Calculated properties

Formula	Symmetry	Case	Functional	Remark	Result
V2Ni9Ga	P4/mmm	Ga-site Zn, 1 in 4	GGA-PBEsol	-	density of states within about 0.4 eV of the Fermi level 1.031 states/eV per atom; largest spin moment on one atom 0.000 μB
Ti3AsSe3	P63/m	-	r2SCAN+SOC	-	density of states within about 0.4 eV of the Fermi level 0.667 states/eV per atom
Ca3CuGa3Sn2	P-62m	-	optB88-vdW	-	density of states within about 0.4 eV of the Fermi level 0.341 states/eV per atom
Zr3Al2O	P4132	N substituting for O, 1 in 4	r2SCAN+D3(BJ)-ATM	-	density of states within about 0.4 eV of the Fermi level 0.547 states/eV per atom
Hf3TiBi2P2	P3m1	O substituting for P (next to 3 Hf and 3 Ti), 25% O	HISS+SOC	-	density of states within about 0.4 eV of the Fermi level 0.319 states/eV per atom
TiCr3C2Si2	P3m1	-	r²SCAN	doubtful	density of states within about 0.4 eV of the Fermi level 0.568 states/eV per atom; spin polarisation near the Fermi level -9.56 %; largest spin moment on one atom 1.805 μB
Hf4IrAs	P4/mcc	-	GGA-PBEsol	-	density of states within about 0.4 eV of the Fermi level 0.821 states/eV per atom
Ru3CoAgAl5	Cm	neutral Al vacancy defect (next to 2 Ag, 4 Al, 1 Co and 3 Ru), 30-atom cell	r2SCAN+rVV10	-	density of states within about 0.4 eV of the Fermi level 0.395 states/eV per atom; spin polarisation near the Fermi level -19.18 %; net spin moment of the cell 8.104 μB; largest spin moment on one atom 2.258 μB
Ge2Si5C	Amm2	-	v2-sregTM	-	density of states within about 0.4 eV of the Fermi level 0.090 states/eV per atom
CrPt3	I4/mmm	Pt-site Co (site 1 of 2), 1 in 24	HSE03	-	density of states within about 0.4 eV of the Fermi level 0.740 states/eV per atom; spin polarisation near the Fermi level 2.13 %; net spin moment of the cell 3.49 μB; largest spin moment on one atom 3.502 μB
Mn5Si3	P63/mcm	Si-site Sb, 16.7% Sb	optB88-vdW	-	density of states within about 0.4 eV of the Fermi level 0.876 states/eV per atom; spin polarisation near the Fermi level 0.99 %; net spin moment of the cell 21 μB; largest spin moment on one atom 3.112 μB
ScNiGa2	Cmcm	-	MVS	-	density of states within about 0.4 eV of the Fermi level 0.376 states/eV per atom
Y4P3Se	I4/mmm	Y-site Bi (next to 5 P and 1 Se), 1 in 16	rev-vdW-DF2	-	density of states within about 0.4 eV of the Fermi level 0.213 states/eV per atom
Co2NiCuAl4	P4mm	Co-site Ir (site 2 of 2), 1 in 8	r²SCAN	-	density of states within about 0.4 eV of the Fermi level 0.309 states/eV per atom; spin polarisation near the Fermi level 21.47 %; net spin moment of the cell 2.321 μB; largest spin moment on one atom 0.679 μB
Ba6PdN	R-3	As substituting for N, 1 in 4	SCAN+rVV10	-	density of states within about 0.4 eV of the Fermi level 0.948 states/eV per atom
Au7Ag5	C2/m	Ag-site Pb (next to 5 Ag and 7 Au), 1 in 15	vdW-DF2	-	density of states within about 0.4 eV of the Fermi level 0.274 states/eV per atom
keithconnite (Pd20Te7)	-	Te-site N (12-fold site), 1 in 7	HISS	-	density of states within about 0.4 eV of the Fermi level 0.340 states/eV per atom
La2Ir4CuSi3	P-4m2	neutral O interstitial defect, 30-atom cell	GGA-PBEsol	-	density of states within about 0.4 eV of the Fermi level 0.456 states/eV per atom
Hf4Zr3TiO4	Cm	-	vdW-DF3-opt2	-	density of states within about 0.4 eV of the Fermi level 0.338 states/eV per atom
MgAg5Zn	P4/mmm	neutral Ag vacancy (12-fold site), 28-atom cell	r²SCAN	-	density of states within about 0.4 eV of the Fermi level 0.307 states/eV per atom
Ti5TaAl2C4	P-3m1	neutral Al-on-Ti antisite defect (site 2 of 3), 48-atom cell	N12	-	density of states within about 0.4 eV of the Fermi level 0.377 states/eV per atom
SrPt2GaAl	I-4m2	Pt-site Ni, 1 in 10	LDA	-	density of states within about 0.4 eV of the Fermi level 0.479 states/eV per atom
Mg2Pt9Ag	P4/mmm	Mg-site Sn, 1 in 8	r²SCAN	-	density of states within about 0.4 eV of the Fermi level 0.732 states/eV per atom
LaTiPO	P4/nmm	P-site As, 1 in 8	r²SCAN	-	density of states within about 0.4 eV of the Fermi level 0.461 states/eV per atom
TiWB2	Amm2	neutral W-on-Ti antisite, 28-atom cell	r2SCAN+SOC	-	density of states within about 0.4 eV of the Fermi level 0.262 states/eV per atom
Nb3Mo4	R3m	neutral Nb vacancy (site 2 of 3), 28-atom cell	GGA-PBEsol	-	density of states within about 0.4 eV of the Fermi level 0.691 states/eV per atom
LaScGa2	P4/mmm	neutral La vacancy defect, 32-atom cell	GGA-PBEsol	-	density of states within about 0.4 eV of the Fermi level 0.637 states/eV per atom
MgFe3C	R-3m	-	r²SCAN	-	density of states within about 0.4 eV of the Fermi level 0.812 states/eV per atom; spin polarisation near the Fermi level -59.22 %; largest spin moment on one atom 2.424 μB
MgPd5Zn2	I4/mmm	neutral Zn-on-Mg antisite defect, 32-atom cell	HSE12s	-	density of states within about 0.4 eV of the Fermi level 0.171 states/eV per atom
Ti2Ge	P4/nmm	neutral H interstitial defect, 24-atom cell	HSE	-	density of states within about 0.4 eV of the Fermi level 0.607 states/eV per atom
WCo2Ni	P4/mmm	neutral W-on-Ni antisite, 32-atom cell	GGA-PBEsol	-	density of states within about 0.4 eV of the Fermi level 0.809 states/eV per atom
VCo7	Fm-3m	neutral vanadium-on-Co antisite defect (next to 12 Co), 32-atom cell	r²SCAN	doubtful	density of states within about 0.4 eV of the Fermi level 0.848 states/eV per atom; spin polarisation near the Fermi level -73.68 %; net spin moment of the cell 32.14 μB; largest spin moment on one atom 2.057 μB